DFT results

α-cristobalite SiO2(101) with a single-silanol surface concentration of 4.9 × 10¹⁴ cm⁻², reaction La-O-H* + ZnEt2 → La-O-ZnEt* + C2H6 (next cycle's ligand exchange; following O-H* + LaCp3 → O-La(C5H5)2* + CpH and then O-La(C5H5)2* + H2O → O-La(C5H5)(OH)* + CpH and then O-La(C5H5)(OH)* + H2O → O-La(OH)2* + CpH; the grafted La is bonded to two O and two OH of the surface), cell area 1.63 nm² by r2SCAN+rVV10 (remark: the starting surface has a lower form) → vacuum-aligned highest occupied eigenvalue of the slab in the final state without any gas-phase product -5.77 eV, vacuum-referenced LUMO level of the slab after the step and desorption of any gaseous product -1.31 eV, Δμ_⊥ per cell after the step vs. the surface before it (positive outward, any gas product removed) 0.21 e Å
(0001) surface of β-Si3N4 covered with NH2 (6.0 nm⁻²) and NH (6.0 nm⁻²), reaction N-H* + Ti(C5Me5)(OMe)3 → N-Ti(C5Me5)(OMe)2* + MeOH (first ligand exchange), cell area 1.50 nm² by r2SCAN+rVV10 → position of the slab's highest filled level on the vacuum scale prior to the reaction step -4.24 eV, energy of the slab's lowest unoccupied state relative to the vacuum level before reaction -0.54 eV, change in outward dipole moment per cell from the initial surface to the transition state 0.14 e Å, net charge on the reacting N atom from Hirshfeld population analysis of the transition state -0.37 e
hydroxylated α-Al2O3(0001), with 15.3 bridging OH per nm², reaction O-H* + TiCp(NMe2)3 → O-Ti(C5H5)(NMe2)2* + HNMe2 (first ligand exchange), cell area 1.37 nm² by r2SCAN+rVV10 → position of the slab's highest filled level on the vacuum scale prior to the reaction step -5.57 eV, energy of the slab's lowest unoccupied state relative to the vacuum level before reaction -0.60 eV, change in outward dipole moment per cell from the initial surface to the transition state -0.27 e Å, net charge on the reacting H atom from Hirshfeld population analysis of the transition state 0.07 e
non-crystalline InGaZnO4 bearing 6.9 surface OH groups per nm², reaction O-H* + Zr(NMe2)4 → O-Zr(NMe2)3* + HNMe2 (first ligand exchange), cell area 1.16 nm² by r2SCAN+rVV10 (remark: one patch of a glass that a learned potential made) → position of the slab's highest filled level on the vacuum scale prior to the reaction step -5.86 eV, energy of the slab's lowest unoccupied state relative to the vacuum level before reaction -4.00 eV, vacuum-aligned highest occupied eigenvalue of the slab in the final state without any gas-phase product -4.76 eV, vacuum-referenced LUMO level of the slab after the step and desorption of any gaseous product -4.07 eV